First-principles data

glassy InGaZnO4, In atom (bonded to 5 O; to 6 O without the defect; 2.48 Å from the defect) at an O vacancy (charge +2; the missing O was bonded to 1 In, 1 Ga and 1 Zn; nearest metals Zn at 2.0 Å, Ga at 2.3 Å, In at 2.5 Å, Ga at 3.1 Å and Ga at 3.3 Å)
functional: DFT (r2SCAN)
remark: not checked against measurements; a learned potential made the glass; without the cell's charged background, about 0.2 eV higher per unit of positive charge; with the core hole its sign may differ
In 1s XPS binding energy shift (initial-state approximation) referenced to the mean of all In sites in the defect-free film: 0.22 eV
In 1s BE shift (initial state only, same atom, defective minus pristine): 0.72 eV